crystal & system & theory & remark & bond length averaged over cation layer 1 as counted from each of the two surfaces [Å] \\
\hline
unsupported (111) nanosheet comprising 2 cationic layers of m-ZrO₂ (P21/c) & in-plane lattice constants optimized, areas taken before relaxation, unpassivated & r2SCAN+rVV10 & not checked against measurements; the film left that phase as it relaxed, and what it became depends on the search & 2.157 \\